Calculated properties

We ran DFT (PBEsol) on rhombohedral Hg2Zn5S4Se3 (space group R3m, #160) and found that its volume is 22.2 Å³/atom.
We ran MS0 on tetragonal K3Ca2F7 (potassium calcium fluoride) (space group I4/mmm, #139) and found that its volume is 18.3 Å³/atom.
We ran PET-OMAD-S (machine-learned potential) on cubic Pd-Zn compound Pd3Zn (space group Pm-3m, #221) and found that its volume is 14.2 Å³/atom.
When monoclinic SbS2 (space group C2/m, #12) is calculated with SCAN+rVV10, the volume is 23.2 Å³/atom.
When cubic Ta-W-Rh compound Ta2WRh (space group Fm-3m, #225) is calculated with PET-OMat-S (machine-learned potential), the volume is 16.6 Å³/atom.
When tetragonal BaLaS2F (space group P4/nmm, #129) is calculated with PBEsol+D3(BJ), the volume is 24.5 Å³/atom.
We ran rVV10 on cubic Hf-Ir-Zn compound HfIr2Zn (space group Fm-3m, #225) and found that its volume is 16.2 Å³/atom.
When trigonal Zn2Cd4SeTe5 (space group P3m1, #156) (-1.5% biaxial strain in the (0001) plane) is calculated with CHGNet 0.3.0 (machine-learned potential), the volume is 32.5 Å³/atom.